Simulation summary

A Zn atom (neighbours O at 1.96, 1.98, 2.12 and 2.23 Å; H at 1.81 Å; nearest metal Zn at 2.68 Å; 1.81 Å from the defect) at an O vacancy with one H 4.2 Å away (charge -1; as H on metal; the missing O was bonded to 2 In and 2 Zn; the metals nearest to the vacant site are In at 1.6 Å, Zn at 2.0 Å, Zn at 2.5 Å, In at 3.1 Å and Zn at 3.3 Å) in amorphous In-Zn oxide (In:Zn = 1:2) was studied in HSE06 on r2SCAN geometries (remark: such values missed their lab check; a learned potential made the glass; it may ionize in a larger cell; metals trap two of the electrons, and in HSE06 such forms are almost never as stable as charge +1), where its ⁶⁷Zn quadrupole coupling C_Q (eQV_zz/h) equals -18.2 MHz and its EFG asymmetry parameter η equals 0.40.
A Zn atom (bonded to 4 O; 2.07 Å from the defect) at an O vacancy (charge +2; the missing O was bonded to 1 Ga and 2 Zn; nearest metals Zn at 2.1 Å, Ga at 2.1 Å, Zn at 2.9 Å, In at 2.9 Å and Ga at 3.1 Å) in InGaZnO₄ (amorphous, quench rate = 3 K/ps) was studied in LAK on r2SCAN geometries (remark: such values missed their lab check; a learned potential made the glass; includes a lasting rearrangement of the glass), where its ⁶⁷Zn quadrupole coupling C_Q (eQV_zz/h) equals 17.9 MHz.
A Zn atom (bonded to 4 O at 1.89 to 2.03 Å) in amorphous In-Ga-Zn-O (In:Ga:Zn = 1:1:4) (quenched sample no. 6, free of defects) was studied in r2SCAN with semicore states (remark: such values missed their lab check; a learned potential made the glass), where its ⁶⁷Zn quadrupole coupling C_Q (eQV_zz/h) equals -19.1 MHz.
A Zn atom (bonded to 4 O; 3.93 Å from the defect) at an O vacancy holding one H (charge -1; as H on metal; the missing O was bonded to 2 In and 2 Zn; nearest metals In at 1.6 Å, In at 2.0 Å, Zn at 2.1 Å, Zn at 3.2 Å and Zn at 3.5 Å) in amorphous In-Ga-Zn oxide (In:Ga:Zn = 5:1:3) was studied in HSE06 on r2SCAN geometries (remark: such values missed their lab check; a learned potential made the glass; metals trap two of the electrons, and in HSE06 such forms are almost never as stable as charge +1), where its ⁶⁷Zn quadrupole coupling C_Q (eQV_zz/h) equals 28.2 MHz.
Within r2SCAN meta-GGA, a Zn atom (bonded to 4 O; 2.57 Å from the defect) at interstitial H (charge -1; as a hydroxyl; nearest metals Zn at 2.5 Å, Zn at 2.6 Å, Ga at 2.7 Å, In at 2.7 Å and In at 2.8 Å) in amorphous In-Ga-Zn-O (In:Ga:Zn = 5:1:6) (remark: such values missed their lab check; a learned potential made the glass; it may ionize in a larger cell; metals trap two of the electrons, and in HSE06 such forms are almost never as stable as charge +1; includes a lasting rearrangement of the glass) is found to have a ⁶⁷Zn quadrupole coupling C_Q (eQV_zz/h) of -16.2 MHz and an EFG asymmetry parameter η of 0.60.
A Zn atom (bonded to 4 O at 1.92 to 2.07 Å) in amorphous In-Ga-Zn-O (In:Ga:Zn = 1:3:6) (quenched sample no. 7, free of defects) was studied in r2SCAN with semicore states (remark: such values missed their lab check; a learned potential made the glass), where its ⁶⁷Zn quadrupole coupling C_Q (eQV_zz/h) equals 26.6 MHz.
Within HSE06 on r2SCAN geometries, a Zn atom (neighbours O at 1.91, 1.93 and 2.02 Å; H at 1.71 Å; nearest metal Zn at 2.72 Å; 1.71 Å from the defect) at interstitial H (charge -1; as H on metal; nearest metals Zn at 1.7 Å, In at 1.9 Å, Zn at 2.7 Å, Zn at 2.8 Å and Zn at 3.0 Å) in amorphous indium-zinc oxide (1:5 In:Zn) (remark: such values missed their lab check; a learned potential made the glass; usually not the lowest form at this charge; includes a lasting rearrangement of the glass) is found to have a ⁶⁷Zn quadrupole coupling C_Q (eQV_zz/h) of -23.5 MHz and an EFG asymmetry parameter η of 0.63.
A Zn atom (bonded to 4 O; 3.79 Å from the defect) at an O vacancy (charge 0; the missing O was bonded to 2 In and 2 Ga; nearest metals Ga at 1.7 Å, In at 1.9 Å, Ga at 2.6 Å, In at 2.7 Å and Ga at 3.6 Å) in amorphous In-Ga-Zn oxide (In:Ga:Zn = 2:3:1) was studied in HSE06 on r2SCAN geometries (remark: such values missed their lab check; a learned potential made the glass), where its ⁶⁷Zn quadrupole coupling C_Q (eQV_zz/h) equals 21.6 MHz.
Within LAK on r2SCAN geometries, a Zn atom (neighbours O at 1.97, 2.02 and 2.04 Å; H at 1.70 Å; nearest metal Zn at 2.99 Å; 1.7 Å from the defect) at two interstitial H from a split H2 (charge 0; as one H on metal and a hydroxyl; the metals nearest to either H are Zn at 1.7 Å, Zn at 1.8 Å, Zn at 2.2 Å, In at 2.6 Å and In at 2.8 Å) in amorphous In-Ga-Zn-O (In:Ga:Zn = 2:1:3) (remark: such values missed their lab check; a learned potential made the glass) is found to have a ⁶⁷Zn quadrupole coupling C_Q (eQV_zz/h) of -8.3 MHz and an EFG asymmetry parameter η of 0.69.
Within LAK on r2SCAN geometries, a Zn atom (bonded to 4 O; 2.49 Å from the defect) at interstitial H (charge -1; as a hydroxyl; nearest metals In at 2.5 Å, Zn at 2.5 Å, In at 2.6 Å, In at 2.7 Å and In at 3.0 Å) in amorphous indium-zinc oxide (2:1 In:Zn) (remark: such values missed their lab check; a learned potential made the glass; it may ionize in a larger cell; metals trap two of the electrons, and in HSE06 such forms are almost never as stable as charge +1) is found to have a ⁶⁷Zn quadrupole coupling C_Q (eQV_zz/h) of 14.8 MHz.
A Zn atom (bonded to 5 O; to 4 O without the defect; 3.50 Å from the defect) at an O vacancy holding one H (charge -1; as H on metal; the missing O was bonded to 1 Ga and 3 Zn; nearest metals Ga at 1.8 Å, Zn at 2.1 Å, Zn at 2.2 Å, Zn at 2.8 Å and Zn at 3.2 Å) in amorphous gallium-zinc oxide (1:2 Ga:Zn) was studied in HSE06 on r2SCAN geometries (remark: such values missed their lab check; a learned potential made the glass; metals trap two of the electrons, and in HSE06 such forms are almost never as stable as charge +1), where its ⁶⁷Zn quadrupole coupling C_Q (eQV_zz/h) equals -18.2 MHz.
A Zn atom (bonded to 4 O at 1.91 to 2.05 Å) in amorphous Ga-Zn oxide (Ga:Zn = 1:1) (defect-free, quenched sample 7) was studied in LAK on r2SCAN geometries (remark: such values missed their lab check; a learned potential made the glass), where its ⁶⁷Zn quadrupole coupling C_Q (eQV_zz/h) equals 17.4 MHz.
Within r2SCAN meta-GGA, a Zn atom (bonded to 4 O; 2.54 Å from the defect) at an O vacancy (charge 0; the missing O was bonded to 2 Ga and 1 Zn; nearest metals Ga at 1.2 Å, Ga at 1.6 Å, Zn at 2.5 Å, Ga at 3.1 Å and Ga at 3.3 Å) in amorphous Ga-Zn oxide (Ga:Zn = 5:1) (remark: such values missed their lab check; a learned potential made the glass) is found to have a ⁶⁷Zn quadrupole coupling C_Q (eQV_zz/h) of 36.0 MHz and an EFG asymmetry parameter η of 0.45.
A Zn atom (bonded to 4 O; 3.95 Å from the defect) at an O vacancy holding two H (charge +2; as one H on metal and a hydroxyl; the missing O was bonded to 1 Ga and 3 Zn; nearest metals Ga at 1.7 Å, Zn at 2.1 Å, Zn at 2.1 Å, Zn at 2.3 Å and Zn at 3.4 Å) in amorphous gallium-zinc oxide (1:5 Ga:Zn) was studied in LAK on r2SCAN geometries (remark: such values missed their lab check; a learned potential made the glass), where its ⁶⁷Zn quadrupole coupling C_Q (eQV_zz/h) equals -21.0 MHz.
Within r2SCAN with semicore states, a Zn atom (bonded to 4 O at 1.88 to 2.22 Å) in amorphous Ga-Zn oxide (Ga:Zn = 2:1) (defect-free, quenched sample 7) (remark: such values missed their lab check; a learned potential made the glass) is found to have a ⁶⁷Zn quadrupole coupling C_Q (eQV_zz/h) of -31.6 MHz.
A Zn atom (bonded to 4 O; 3.66 Å from the defect) at interstitial H (charge -1; as a hydroxyl; nearest metals Zn at 2.3 Å, Zn at 2.5 Å, Zn at 2.7 Å, In at 2.7 Å and In at 2.7 Å) in amorphous indium-zinc oxide (1:3 In:Zn) was studied in r2SCAN meta-GGA (remark: such values missed their lab check; a learned potential made the glass; it may ionize in a larger cell; metals trap two of the electrons, and in HSE06 such forms are almost never as stable as charge +1), where its ⁶⁷Zn quadrupole coupling C_Q (eQV_zz/h) equals 10.7 MHz and its EFG asymmetry parameter η equals 0.85.
Within HSE06 on r2SCAN geometries, a Zn atom (neighbours O at 1.95, 2.08, 2.10 and 2.17 Å; H at 1.70 Å; nearest metal Ga at 2.82 Å; 1.7 Å from the defect) at an O vacancy with one H 2.9 Å away (charge -1; as H on metal; the missing O was bonded to 2 In, 1 Ga and 1 Zn; the metals nearest to the vacant site are In at 1.4 Å, Ga at 1.7 Å, In at 2.5 Å, Zn at 2.5 Å and In at 3.6 Å) in amorphous In-Ga-Zn-O (In:Ga:Zn = 3:1:1) (remark: such values missed their lab check; a learned potential made the glass; metals trap two of the electrons, and in HSE06 such forms are almost never as stable as charge +1) is found to have a ⁶⁷Zn quadrupole coupling C_Q (eQV_zz/h) of 27.7 MHz and an EFG asymmetry parameter η of 0.34.
A Zn atom (bonded to 5 O at 1.96 to 2.24 Å) in amorphous In-Ga-Zn-O (In:Ga:Zn = 1:3:2) (quenched sample no. 6, free of defects) was studied in LAK on r2SCAN geometries (remark: such values missed their lab check; a learned potential made the glass), where its ⁶⁷Zn quadrupole coupling C_Q (eQV_zz/h) equals -18.5 MHz.
Within r2SCAN meta-GGA, a Zn atom (bonded to 4 O; 3.00 Å from the defect) at an O vacancy with one H 3.1 Å away (charge -1; as H on metal; the missing O was bonded to 3 Ga; the metals nearest to the vacant site are Ga at 1.6 Å, Ga at 2.3 Å, Ga at 2.6 Å, Ga at 3.0 Å and Zn at 3.2 Å) in amorphous In-Ga-Zn-O (In:Ga:Zn = 1:4:1) (remark: such values missed their lab check; a learned potential made the glass; it may ionize in a larger cell; metals trap two of the electrons, and in HSE06 such forms are almost never as stable as charge +1; includes a lasting rearrangement of the glass; the sign means little, as η is near 1) is found to have a ⁶⁷Zn quadrupole coupling C_Q (eQV_zz/h) of -10.1 MHz and an EFG asymmetry parameter η of 0.92.
Within HSE06 on r2SCAN geometries, a Zn atom (bonded to 4 O; 2.99 Å from the defect) at an O vacancy (charge 0; the missing O was bonded to 2 In and 2 Zn; nearest metals Zn at 1.7 Å, In at 1.8 Å, In at 2.1 Å, Zn at 2.3 Å and Zn at 3.0 Å) in amorphous indium-zinc oxide (1:1 In:Zn) (remark: such values missed their lab check; a learned potential made the glass) is found to have a ⁶⁷Zn quadrupole coupling C_Q (eQV_zz/h) of 27.2 MHz.